crystal & space group & case & functional & remark & result \\
\hline
Cu$_2$NiPd & R$\bar{3}$m & (11$\bar{2}$0) surface plane, 3.9 Å thin film & PBEsol+SOC & - & surface energy per unit area 2.04 J/m^2 \\
Zr3N2 & R-3c & neutral Zr interstitial, 30-atom cell, Zr-rich & DFT-LDA & doubtful: it includes the strain energy of another functional's geometry & formation energy E$_f$ 5.63 eV \\
Ti2WAl & P4/mmm & (110) surface, 4.6 Å film & optB88-vdW & - & electron work function 4.62 eV \\
Sn$_6$CuAu$_3$Ni$_2$ & P$\bar{3}$1m & (11$\bar{2}$0) surface plane, 3.6 Å thin film & r²SCAN & - & mean NN distance 2.581 angstrom; slab thickness d between the centres of the outermost atoms 2.915 angstrom; minimum atomic pair distance r$_{min}$ 2.535 angstrom \\
Sn$_2$Sc$_2$Mg & P4/mbm & - & SCAN+rVV10 & doubtful: it includes the strain energy of another functional's geometry & enthalpy of formation -0.63 eV per atom \\
MnCd$_4$Se$_4$Te & I$\bar{4}$ & I replacing Te ($\mathrm{I_{Te}}$), 1-in-4 replacement & HSE & doubtful: the k-mesh, or the interpolation on it, may be too coarse & total magnetic moment per cell 21 Bohr magnetons \\
IrBaGeO$_6$ & P312 & (11$\bar{2}$0) surface plane, 5.1 Å thin film & GGA-PBEsol & not the ground state & ionization potential 6.04 eV \\
PdSc$_2$Mg$_2$ & I4/mmm & (110) surface plane, 9.2 Å thin film & GGA-PBEsol & - & surface energy per unit area 1.09 J/m^2 \\
Y4Ag2ZnAl & R-3m & (10-10) surface, 4.4 Å film & rev-vdW-DF2 & - & electron work function 3.33 eV \\
InAl2N3 & Cc & (010) surface, 4.9 Å film & r²SCAN & - & ionization potential 4.86 eV \\
Ta$_2$PbSrO$_7$ & C2 & - & SevenNet-l3i5 (machine-learned potential) & - & enthalpy of formation -2.62 eV per atom \\
Cd$_5$S$_2$Se$_2$Te & Cm & - & r²SCAN & - & theoretical minimum direct band gap 0.814 eV \\
Pd$_5$Pt & C2/m & (010) surface plane, 12.4 Å thin film & r2SCAN+SOC & - & theoretical E$_{gap}$ 0.00 eV \\
Zn$_5$SeTe$_4$ & I$\bar{4}$m2 & (100) surface plane, 8.5 Å thin film & r2SCAN+SOC & doubtful: it includes the strain energy of another functional's geometry & surface energy per unit area 0.32 J/m^2 \\
ThOI$_2$ & R3m & two-dimensional crystal, 4 layers thick & TASK & - & theoretical E$_{gap}$ 2.54 eV \\
IrCuS$_2$ & P2$_1$/m & (010) surface plane, 12.5 Å thin film & HSE & - & E$_{vac}$ − E$_{CBM}$ 4.63 eV \\
Pd$_2$RuFeSc$_4$ & P4/mmm & - & GGA-PBEsol & - & density of states N(E) averaged over approximately E$_F$ ± 0.4 eV 0.425 states/eV per atom; mixing energy relative to Sc$_2$RuPd and Sc$_2$FePd in the P4/mmm structure 5.180 meV per atom \\
GaCoMnNb & F$\bar{4}$3m & neutral Mn vacancy defect ($\mathrm{Vac_{Mn}}$), 32-site supercell, all Δμ = 0 relative to the elemental phases & r²SCAN & - & formation energy E$_f$ -0.20 eV \\
Sc4GeS3 & I4/mmm & (100) surface, 5.2 Å film & r²SCAN & - & mean NN distance 2.596 angstrom; slab thickness d between the centres of the outermost atoms 3.343 angstrom; minimum atomic pair distance r$_{min}$ 2.562 angstrom \\
stannite CZGS & - & Bi replacing Zn ($\mathrm{Bi_{Zn}}$), 1-in-4 replacement & GGA-PBEsol & - & substitution energy 2.70 eV \\
Cu$_2$SiTe$_4$ & P$\bar{4}$2m & - & BEEF-vdW & - & density of states N(E) averaged over approximately E$_F$ ± 0.4 eV 0.669 states/eV per atom \\
In$_2$Co$_3$O$_8$ & C2/m & - & HSE & doubtful: it includes the strain energy of another functional's geometry & enthalpy of formation -1.34 eV per atom \\
molybdenum nitride trichloride (MoNCl$_3$) & P$\bar{1}$ & two-dimensional crystal, 2 layers thick & r2SCAN+rVV10 & - & theoretical minimum direct band gap 1.941 eV \\
Al$_5$Ni$_2$RuTi$_2$ & P4/mmm & (101) surface plane, 11.4 Å thin film & HSE & - & density of states N(E) averaged over approximately E$_F$ ± 0.2 eV 0.403 states/eV per atom \\